Simulation summary

HISS run on O-site Cl in amorphous In-Zn mixed oxide ([In]:[Zn] = 1:5), average over sites, Fermi energy at the conduction band bottom, with respect to ½Cl2 and ½O2 (remark: a learned potential made the glass; not checked against measurements; some sites trap no further electrons) finished: formation energy of the defect in the +1 charge state = 1.37 eV
optB88-vdW//rev-vdW-DF2 run on CH* on Si-terminated TaSi2(10-12) precovered with 15.7 Si*/nm², supercell area of 1.53 nm² (remark: the same calculation in rev-vdW-DF2 missed its lab check on clean surfaces; the surface itself rearranges; the layer rearranges into a higher form than its reference, and a lower one may exist; an adsorbed state may be short-lived; the layer has a lower arrangement that the search missed; the layer is metastable) finished: ΔEf [CH4(g)/H2(g) reference] = 0.59 eV, E_ads − E_ads(clean surface), positive if weaker = -0.10 eV
RPBE//rev-vdW-DF2 run on Zr(CH3O)(CH3) adsorbed on Al-terminated D023-ZrAl3(110) (remark: the same calculation in rev-vdW-DF2 missed its lab check) finished: E_form using solid Zr and CH4, H2O and H2 gases as references = 0.07 eV
rev-vdW-DF2 run on atomic Si adsorbed on Ni-terminated δ-Ni2Si(100) (axes b < a < c) precovered with 2.9 PF3 per nm², supercell area of 1.05 nm² (remark: this method missed its lab check on clean surfaces) finished: ΔEf [SiH4(g)/H2(g) reference] = -0.54 eV
optB88-vdW//rev-vdW-DF2 run on CHCHN* on Al-terminated Ni2Al3(10-11) (remark: the same calculation in rev-vdW-DF2 missed its lab check) finished: reaction energy to form it from the gases CH4, NH3 and H2 = 1.24 eV
HISS run on interstitial O near the SiO2/4H-SiC interfaces on both polar faces, 4.6 Å into the 4H-SiC from interface 1, the Si face, (0001), of 4H-SiC against SiO2, bonded to 1 C + 1 Si at charge 0, bonded to 3 Si at charge -2, Fermi level at the VBM of 4H-SiC, against O2 molecules (remark: one site in one model; a charge may be bound only by the small cell; not checked against measurements) finished: formation energy, charge state -1 = 4.27 eV
r²SCAN+rVV10//rev-vdW-DF2 run on SiH3SiH2SiH2 adsorbed on Si-terminated PtSi(011) (axes b < a < c) precovered with 3.8 CH3 per nm², supercell area of 1.58 nm² (remark: the same calculation in rev-vdW-DF2 missed its lab check on clean surfaces) finished: ΔEf [SiH4(g)/H2(g) reference] = -1.18 eV, E_ads − E_ads(clean surface), positive if weaker = 0.02 eV
rev-vdW-DF2 run on Si-terminated HfSi(210) slab with SiClF adsorbed (bulk axes b < c < a) (remark: this method missed its lab check) finished: E_f (vs. HF(g), SiH4(g), HCl(g), H2(g)) = -2.93 eV